Simulation summary

Q: What does PET-OMat-S (machine-learned potential) give for Co2Fe3 (space group C2/m) (+2.4% biaxial strain in the (001) plane, other dimensions held)?
A: The energy relative to the unstrained cell is 17.09 meV/atom and the mean in-plane stress, positive in tension is 9.535 GPa.

Q: What does DFT (PBEsol) give for SnSi3 (space group R3m, #160) ((0001) in-plane biaxial strain of +1.6%, no out-of-plane cell relaxation)?
A: The energy relative to the unstrained cell is 6.318 meV/atom and the mean in-plane stress, positive in tension is 2.737 GPa.

Q: What does DFT (PBEsol) give for CuInSe2 (space group P-4m2) (-1.5% biaxial strain in the (001) plane)?
A: The energy relative to the unstrained cell is 2.319 meV/atom and the mean in-plane stress, positive in tension is -1.008 GPa.

Task: estimate the BEEF-vdW result for Pt2Cu5Ni (space group I4/mmm, #139) ((100)-plane biaxial strain: -1%).
Answer: energy relative to the unstrained cell 2.104 meV/atom and mean in-plane stress, positive in tension -2.480 GPa